At the transition-state theory on optB88-vdW//r2SCAN+rVV10 level, tetrakis(dimethylamido)hafnium adsorbed on a full inhibitor layer of p-toluidine (bound by toluidine + OH* → C7H8N* + H2O; 4.2 per nm²), less one molecule per cell, on non-crystalline HfO2 with 6.7 surface OH groups per square nanometer (1.19 nm² cell) (remark: not checked against measurements; one patch of a glass that a learned potential made; with estimated vibrations) shows an Arrhenius desorption activation energy of the intact molecule at 250 °C of 1.06 eV, a log10 of the first-order rate constant for molecular desorption in s⁻¹ at 150 °C of 6.4, a log10 of the first-order rate constant for molecular desorption in s⁻¹ at 250 °C of 8.9 and a log10 of the first-order rate constant for molecular desorption in s⁻¹ at 350 °C of 10.5.
According to transition-state theory on r2SCAN+rVV10, the reaction MoO2Cl2 → MoO2Cl2* (between the inhibitors) at a full inhibitor layer of butylsilane (bound by SiH3(nBu) → SiC4H11* + ½ H2; 5.6 per nm²), less one molecule per cell, on clean (100) surface of TiN (1.78 nm² cell, gas at 10 Pa) (remark: not checked against measurements; from a constrained structure, not a true saddle; may include the layer's own decomposition; the reference layer relaxed to a lower form; the top may be a constrained point on the way into the layer; with estimated vibrations) has a log10 A (s⁻¹), reaction from the adsorbed state, 400 °C of 12.2.
At the rev-vdW-DF2//r2SCAN+rVV10 level, the reaction MoF6 → MoF6* (between the inhibitors) at a full inhibitor layer of ethanol (bound by EtOH → C2H5O* + ½ H2; 6.7 per nm²) on W (110), bare (1.48 nm² cell) (remark: not checked against measurements) shows an adsorbed-product state energy with respect to the isolated reactants of -1.27 eV.
According to r2SCAN+rVV10, the reaction Co(C5H5)* + H2 → CoH(C5H5)* + H* (with that H on an atom that held the fragment) on methylated amorphous SiO2 (a model of SiOCH), with 2.8 Si-CH3 and 1.4 OH per nm², carrying the product of O-H* + CoCp2 → O-Co(C5H5)* + CpH (1.45 nm² cell) (remark: one patch of a glass that a learned potential made; the precursor's own reaction is doubtful; the slab may have a lower form) has a dTS(H–O) of the bond formed in the reaction of 1.19 Å, a dTS(Co–H) of the bond formed in the reaction of 1.57 Å, a H-H separation in the transition state, bond broken in the reaction of 1.12 Å and a TS imaginary frequency (lower bound) of 962 cm-1.
At the r2SCAN+rVV10 level, the reaction Ru(chd)(CO)3 → Ru(chd)(CO)2* + CO* (Ru(chd)(CO)3 = tricarbonyl(1,3-cyclohexadiene)ruthenium) at a full inhibitor layer of acetylacetone (enol) (bound by Hacac → C5H7O2* + ½ H2; 2.7 per nm²) on Cu (111), bare (1.48 nm² cell) (remark: not checked against measurements; an unconfirmed saddle; the inhibitors move aside, over an unknown barrier) shows a TS energy relative to separated reactants of 0.26 eV, an ETS − EIS, with the adsorbed state as initial state (IS) of 0.62 eV and an increase in TS energy caused by the inhibitor, relative to the uninhibited surface, each at its best site of 1.31 eV.
At the transition-state theory on r2SCAN+rVV10 level, H2O adsorbed on a full inhibitor layer of diethyl sulfide (bound by Et2S → C2H5S* + C2H5*; 2.5 per nm²) on bare Ru(0001) (1.57 nm² cell) (remark: this method missed its lab check on layers' densities and losses; the reference surface relaxed to a lower form) shows an Arrhenius desorption activation energy of the intact molecule at 250 °C of 0.45 eV, a log10 of the prefactor of molecular desorption in s⁻¹ at 250 °C of 16.1, a log10 of the first-order rate constant for molecular desorption in s⁻¹ at 150 °C of 10.7, a log10 of the first-order rate constant for molecular desorption in s⁻¹ at 250 °C of 11.7, a log10 of the first-order rate constant for molecular desorption in s⁻¹ at 350 °C of 12.4 and a log10 of the first-order rate constant for molecular desorption in s⁻¹ at 450 °C of 12.9.
According to r2SCAN+rVV10, the reaction Ru(EtCp)2 → C14H17Ru* + H* (by C-H scission, on the surface's metal atoms; Ru(EtCp)2 = bis(ethylcyclopentadienyl)ruthenium) at a full inhibitor layer of (dimethylamino)trimethylsilane (bound by SiMe3(NMe2) → SiC3H9* + C2H6N*; 1.1 per nm²) on Mo(110)-(2×1)-O (0.5 ML, threefold hollow sites) (1.82 nm² cell) (remark: an unconfirmed saddle; the inhibitors move aside, over an unknown barrier) has a net Bader charge of the reacting Mo atom at the TS of 0.59 e, a net Bader charge of the reacting C atom at the TS of -0.35 e and a net Bader charge of the reacting H atom at the TS of -0.16 e.
According to HSE06-D3(BJ)//r2SCAN+rVV10, the reaction N-H* + Mn(EtCp)2 → N-Mn(EtCp)* + EtCpH (Mn(EtCp)2 = bis(ethylcyclopentadienyl)manganese) on amorphous Si3N4 with 4.3 NH2 and 4.3 NH per 100 Å² of surface (1.16 nm² cell) (remark: r2SCAN+rVV10 missed its lab check on barriers; crowded by its periodic images; includes a change of spin, on which the methods differ by about 1 eV; its edge-sharing tetrahedra may be unusually reactive; one patch of a glass that a learned potential made; the slab has a lower form) has an ETS − EIS, with the adsorbed state as initial state (IS) of 0.16 eV.